DFT results

At the r2SCAN level, a (10-11)-oriented Mo4N3 surface (space group P6_3/mmc) shows a surface energy γ of 2.5 J/m2.

According to r2SCAN+rVV10, the (10-12) surface of PdBi (space group P63/mmc) has a surface energy γ of 1.0 J/m2.